Computed values

[r2SCAN meta-GGA] cubic NaPaO3 in No. 221, (100) slab (remark: may be polar): surface energy σ = 1.44 J/m2